zinc blende gallium(III) nitride, carriers: electrons by a thermal average over PBEsol's bands (fitted to HSE06's) => electron conductivity mass m*c from the HSE06 band structure 0.201 m₀
MoSe2 (molybdenum(IV) selenide) (R3m) by a thermal average over PBEsol's bands (fitted to HSE06's, with spin-orbit coupling) => electron conductivity mass m*c from the HSE06 band structure 0.508 m₀